CuRh2 (space group C2/m) by DFT (r2SCAN) => resistivity times mean free path along worst axis 13.8 ×10⁻¹⁶ Ω m², spin polarisation of current 8 %
Y5Ni (space group C2/m) by DFT (r2SCAN) => resistivity times mean free path along worst axis 61.7 ×10⁻¹⁶ Ω m²
ZnAgMg (space group Immm) by DFT (r2SCAN) => resistivity times mean free path along worst axis 12.4 ×10⁻¹⁶ Ω m²
ZnGe13Si17P (space group P1) by DFT (r2SCAN) => resistivity times mean free path along worst axis 87.0 ×10⁻¹⁶ Ω m²
ZnIr2Ta (space group Pmmm) by DFT (r2SCAN) => resistivity times mean free path along worst axis 38.9 ×10⁻¹⁶ Ω m²
AlBa3O5 (space group I4/mcm) by DFT (r2SCAN) => resistivity times mean free path along worst axis 76.8 ×10⁻¹⁶ Ω m², spin polarisation of current -100 %
Ir3YP2 (space group C2/m) by DFT (r2SCAN) => resistivity times mean free path along worst axis 103 ×10⁻¹⁶ Ω m²
W3Al2Si4 (space group C2) by DFT (r2SCAN) => resistivity times mean free path along worst axis 33.2 ×10⁻¹⁶ Ω m²
Sn2InMg2 (space group P4/mbm) by DFT (r2SCAN) => resistivity times mean free path along worst axis 22.5 ×10⁻¹⁶ Ω m²
RhAc2Br (space group R-3m) by r2SCAN+rVV10 => resistivity times mean free path along worst axis 435 ×10⁻¹⁶ Ω m²
Nb2Ir9Cu (space group P4/mmm) by DFT (r2SCAN) => resistivity times mean free path along worst axis 19.2 ×10⁻¹⁶ Ω m²
Zn5Hf4Y (space group P4/mmm) by DFT (r2SCAN) => resistivity times mean free path along worst axis 90.5 ×10⁻¹⁶ Ω m²
Ga6CuPd5 (space group Cmmm) by DFT (r2SCAN) => resistivity times mean free path along worst axis 13.4 ×10⁻¹⁶ Ω m²
SnZr4C2P (space group P-6m2) by DFT (r2SCAN) => resistivity times mean free path along worst axis 72.7 ×10⁻¹⁶ Ω m²
ordered Mg0.5Zn0.5Au (space group P4/mmm) by DFT (r2SCAN) => resistivity times mean free path along worst axis 9.83 ×10⁻¹⁶ Ω m²
AgGeTe2 (space group Pmn2_1) by r2SCAN+rVV10 => resistivity times mean free path along worst axis 231 ×10⁻¹⁶ Ω m²